| compound | system | functional | remark | initial-state In 1s core-level binding energy shift relative to the In average in the defect-free film [eV] | In 1s binding energy shift without final-state effects, relative to the same atom in the absence of the defect [eV] |
|---|---|---|---|---|---|
| a-InGaZnO4 obtained at a quenching rate of 3 K ps⁻¹ | In atom (bonded to 5 O and 1 H; to 6 O without the defect; 2.04 Å from the defect) at an O vacancy holding two H (charge +2; as one H on metal and a hydroxyl; the missing O was bonded to 2 In and 1 Ga; nearest metals Ga at 1.9 Å, In at 2.0 Å, In at 2.3 Å, Ga at 3.3 Å and Zn at 3.6 Å) | DFT (r2SCAN) | not checked against measurements; a learned potential made the glass; without the cell's charged background, about 0.2 eV higher per unit of positive charge; with the core hole its sign may differ | 0.48 | 0.35 |